Simulation summary

With hybrid DFT (HSE06), we obtain for Sr2ScO3F in P4/nmm a calculated lowest direct bandgap of 5.495 eV.

With DFT (PBEsol), we obtain for Na3SbF6 in R3 (remark: doubtful) an orientationally averaged effective hole mass (harmonic average) of 5.345 m_0.

With hybrid DFT (HSE06), we obtain for PdCo3 in Pmmn, No. 59 (lattice parameters set to Co3Ni values) a calculated band gap of 0.00 eV.

Calculations on Al2Pb2O5 in Immm, No. 71 with hybrid DFT (HSE06) yield a calculated lowest direct bandgap of 3.306 eV.

Calculations on SnZn2Te3 in P-3m1, No. 164 with DFT (PBEsol) yield a volume of 25.0 Å^3/atom.

With DFT (r2SCAN), we obtain for HfCa6S8 in Fm-3m, No. 225 an orientationally averaged effective hole mass (harmonic average) of 0.675 m_0.

Calculations on In7N3Sb2As2 in P1, No. 1 with DFT (PBEsol) yield a volume of 23.0 Å^3/atom.

With GAM, we obtain for GaAl3P4 in Pmm2 (+1.5% biaxial strain in the (100) plane) (remark: without LO-TO splitting) a top zone-centre optical mode of 423 cm^-1.

Calculations on BaCaZn2 in R3m with r²SCAN+SOC yield a formation energy of -0.19 eV atom⁻¹.

With OFR2, we obtain for trüstedtite (Ni3Se4) (under biaxial strain of +1.5% in the (001) plane, other dimensions fixed) an electronic DOS in a window of about ±0.4 eV centered on the Fermi energy of 0.659 states/eV per atom.

With PET-OMat-S (machine-learned potential), we obtain for FeTa3 in Pm-3n, No. 223 a formation energy of -0.04 eV atom⁻¹.

With DFT (LDA), we obtain for Co4Ti3Mg in R-3m, No. 166 a magnetization M of 0.13 μB per atom.